Calculations on the Ge-H oxidation step for SiGe in aqueous PAA (peracetic acid) modeled with the Ge(GeH3)(SiH3)2-H cluster (3 further explicit waters, etchant at 1 mol/L, one-step oxidation) with ωB97M-V/SMD//B3LYP-D4 (remark: this method missed its lab check; probably too high, as this functional overestimates saddles with a long O-O bond) yield a Gibbs energy of the transition state relative to the separated reactants (Ge-O forms, H-O forms, Ge-H breaks and O-O breaks, 25 °C) of 119.6 kJ/mol.
Calculations on the aqueous cleavage of the W-O bond of WO2(OH)-OWO2OH (a cluster model of WO3) by acid hydrolysis with H3O⁺ (no further explicit waters, etchant at 1 mol/L, hydrolysis) with LC-ωPBE-D3(BJ)/SMD//B3LYP-D4 (remark: this method missed its lab check; in ωB97M-V/SMD it lies below a neighboring minimum, so is no barrier from that side; includes the metal's uptake of water; the metal may hold too few waters; with so few waters the separated reactants lie too high, so the etchant seems too reactive; forms with a further bridge, which can be much lower, were left out) yield a Gibbs energy of the transition state relative to the separated reactants (W-O breaks, 25 °C) of 17.2 kJ/mol.
With ωB97M-V/SMD//B3LYP-D4, we obtain for aqueous H2O2–F⁻ oxidation of the Ge–H bond of GeH(SiH3)2–H as a molecular model of SiGe (3 further explicit waters, etchant at 1 mol/L, its parts already together, one-step oxidation) (remark: this method missed its lab check; probably too high, as this functional overestimates saddles with a long O-O bond) a Gibbs energy of the transition state relative to the separated reactants (Ge-O forms, H-O forms, Ge-H breaks, O-O breaks and H transfer, 25 °C) of 162.2 kJ/mol.